First-principles data

r2SCAN meta-GGA gives NiWHf2 (#123) a principal EFG component Vzz at the Ni site of -2.77 ×10²¹ V/m², a quadrupole asymmetry parameter for nickel of 0.00, an absolute value of the nuclear quadrupole coupling constant of nickel of 10.8 MHz and a highest Ni NQR frequency of 5.42 MHz.
r2SCAN meta-GGA gives Ga4IrFeY2 (#38) a principal EFG component Vzz at the Fe site of 5.51 ×10²¹ V/m² and a quadrupole asymmetry parameter for iron of 0.26.
r2SCAN meta-GGA gives GaMg2La3 (#164) a principal EFG component Vzz at the Mg site of 0.10 ×10²¹ V/m², a quadrupole asymmetry parameter for magnesium of 0.00, an absolute value of the nuclear quadrupole coupling constant of magnesium of 0.472 MHz, a highest Mg NQR frequency of 0.142 MHz, a principal EFG component Vzz at the Ga site of 0.15 ×10²¹ V/m² and a quadrupole asymmetry parameter for gallium of 0.00.
r2SCAN meta-GGA predicts that CuO5Se (#14) has a principal EFG component Vzz at the Cu site of -12.6 ×10²¹ V/m², a quadrupole asymmetry parameter for copper of 0.19, an absolute value of the nuclear quadrupole coupling constant of copper of 67.0 MHz, a highest Cu NQR frequency of 33.7 MHz, a principal EFG component Vzz at the Se site of -34.4 ×10²¹ V/m² and a quadrupole asymmetry parameter for selenium of 0.27.
r2SCAN+rVV10 predicts that HfTl2I4Br2 (#12) has a principal EFG component Vzz at the Tl site of -4.43 ×10²¹ V/m², a quadrupole asymmetry parameter for thallium of 0.27, a principal EFG component Vzz at the Hf site of -13.9 ×10²¹ V/m², a quadrupole asymmetry parameter for hafnium of 0.12, an absolute value of the nuclear quadrupole coupling constant of hafnium of 1129 MHz and a highest Hf NQR frequency of 242 MHz.
r2SCAN meta-GGA gives Fe2Co4Zn2C (I4/mmm) a principal EFG component Vzz at the Zn site of -0.14 ×10²¹ V/m², a quadrupole asymmetry parameter for zinc of 0.00, an absolute value of the nuclear quadrupole coupling constant of zinc of 0.416 MHz, a highest Zn NQR frequency of 0.125 MHz, a principal EFG component Vzz at the C site of -0.20 ×10²¹ V/m² and a quadrupole asymmetry parameter for carbon of 0.00.
r2SCAN meta-GGA gives GaPt6Y2 (#12) a principal EFG component Vzz at the Y site of 3.30 ×10²¹ V/m², a quadrupole asymmetry parameter for yttrium of 0.09, a principal EFG component Vzz at the Ga site of -8.46 ×10²¹ V/m², a quadrupole asymmetry parameter for gallium of 0.16, an absolute value of the nuclear quadrupole coupling constant of gallium of 35.0 MHz and a highest Ga NQR frequency of 17.6 MHz.
r2SCAN+U gives KNpO5C (#194) a principal EFG component Vzz at the K site of 0.68 ×10²¹ V/m², a quadrupole asymmetry parameter for potassium of 0.41, an absolute value of the nuclear quadrupole coupling constant of potassium of 0.999 MHz, a highest K NQR frequency of 0.513 MHz, a principal EFG component Vzz at the C site of 2.87 ×10²¹ V/m² and a quadrupole asymmetry parameter for carbon of 0.01.
r2SCAN+U predicts that Al2MnCuBa2F14 (#15) has a principal EFG component Vzz at the Ba site of 4.32 ×10²¹ V/m², a quadrupole asymmetry parameter for barium of 0.86, an absolute value of the nuclear quadrupole coupling constant of barium of 24.7 MHz, a highest Ba NQR frequency of 13.8 MHz, a principal EFG component Vzz at the Cu site of -20.8 ×10²¹ V/m² and a quadrupole asymmetry parameter for copper of 0.62.
r2SCAN+U gives MnYbO4 (#141) a principal EFG component Vzz at the Mn site of -3.02 ×10²¹ V/m², a quadrupole asymmetry parameter for manganese of 0.00, an absolute value of the nuclear quadrupole coupling constant of manganese of 24.1 MHz, a highest Mn NQR frequency of 7.23 MHz, a principal EFG component Vzz at the O site of 7.90 ×10²¹ V/m² and a quadrupole asymmetry parameter for oxygen of 0.25.
r2SCAN meta-GGA predicts that Ni2MgY2 (#71) has a principal EFG component Vzz at the Y site of 2.83 ×10²¹ V/m², a quadrupole asymmetry parameter for yttrium of 0.03, a principal EFG component Vzz at the Mg site of 2.31 ×10²¹ V/m², a quadrupole asymmetry parameter for magnesium of 0.33, an absolute value of the nuclear quadrupole coupling constant of magnesium of 11.1 MHz and a highest Mg NQR frequency of 3.26 MHz.
r2SCAN meta-GGA gives Ti3Cd2O8 (#12) a principal EFG component Vzz at the Cd site of -3.79 ×10²¹ V/m² and a quadrupole asymmetry parameter for cadmium of 0.34.
r2SCAN meta-GGA predicts that Ca3Mg4Rh4 (Immm) has a principal EFG component Vzz at the Mg site of -0.32 ×10²¹ V/m², a quadrupole asymmetry parameter for magnesium of 0.73, an absolute value of the nuclear quadrupole coupling constant of magnesium of 1.56 MHz and a highest Mg NQR frequency of 0.430 MHz.
r2SCAN meta-GGA gives Sn4Sr (#63) a principal EFG component Vzz at the Sr site of 0.59 ×10²¹ V/m², a quadrupole asymmetry parameter for strontium of 0.89, an absolute value of the nuclear quadrupole coupling constant of strontium of 4.38 MHz and a highest Sr NQR frequency of 0.682 MHz.
r2SCAN+rVV10 gives WNa2S4 (#121) a principal EFG component Vzz at the Na site of -0.90 ×10²¹ V/m², a quadrupole asymmetry parameter for sodium of 0.36, an absolute value of the nuclear quadrupole coupling constant of sodium of 2.25 MHz, a highest Na NQR frequency of 1.15 MHz, a principal EFG component Vzz at the W site of -4.98 ×10²¹ V/m² and a quadrupole asymmetry parameter for tungsten of 0.00.
r2SCAN+rVV10 predicts that Au2SbF8 (C2/m) has a principal EFG component Vzz at the Sb site of 24.8 ×10²¹ V/m², a quadrupole asymmetry parameter for antimony of 0.08, an absolute value of the nuclear quadrupole coupling constant of antimony of 326 MHz and a highest Sb NQR frequency of 97.6 MHz.